Simulation summary

With PBEsol, we obtain for the (110) surface of B2 RuTi (space group Pm-3m) (13.1 Å film) a calculated Eg of 0.00 eV. Experimentally, bulk RuTi (B2, Pm-3m) has a band gap of 0 eV (a metal, no gap).

Calculations on a neutral interstitial lithium atom (Li_{i}) in CdZn5S6 (space group P3m1) (36-atom cell) with PBEsol+D3(BJ) yield a calculated max. energy gap near EF of 1.126 eV and a calculated energy gap between occupied and unoccupied states of 0.000 eV.

Calculations on the YScN2 (1 1 0) surface (space group P4/mmm) (9.5 Å film) with WC (remark: doubtful: the gap is so narrow that the bands may be crossed or inverted) yield a calculated Eg of 0.06 eV.

Calculations on a (100) film of Al5P3As2 (about 8 Å thick ({110} on the underlying cubic axes), with N for the outermost As) with HSE06 yield an ionization potential (IP) of 5.66 eV.

Calculations on neutral tin on the germanium site (SnGe) in GeSi2C2Sn (space group Cm) (36-atom cell) with r2SCAN yield an avg. 1NN radial relaxation around the defect (+ outward, − inward) of 0.119 Å and a displacement d_max of the most displaced host atom of 0.139 Å.

With r2SCAN, we obtain for AlWMo (space group I4mm) an average DOS within approximately ±0.2 eV of the Fermi level of 0.740 states/eV per atom and an average vF of 3.728 10⁵ m/s.

Calculations on the Nb4AlTe8 (0 0 1) surface (space group F-43m) (11.2 Å film) with revPBE (remark: doubtful: it includes the strain energy of another functional's geometry) yield an E_surf of 0.19 J m⁻².

Calculations on Bi2O2BrCl (space group Imma) with PBE+D3(BJ) yield an avg. distance from Cl to its 18 NNs of 3.536 Å.

With LDA, we obtain for aluminum substituting for germanium (AlGe) in SnGeO4 (space group Pmn21) (1 in 4) (remark: doubtful: it includes the strain energy of another functional's geometry) a ΔE_sub of -2.32 eV.

Calculations on Ti4FeCo3 (space group Im-3m) with PBE yield a net magnetization of 0.34 μB/atom.

With PW91, we obtain for the (111) surface of Cu (space group Fm-3m) (16.8 Å film) a work function Φ of 4.77 eV. As measured, it has a work function of 4.76 eV ((111) face, photoelectric).

Calculations on Mg3CdH2F6 (space group C2/m) with SevenNet-0 (machine-learned potential) (remark: doubtful: the cell and its end members may not have kept one structure) yield a formation energy referenced to the Cmmm phases of Mg3CdF8 and Mg3CdH8 of 48.34 meV atom⁻¹.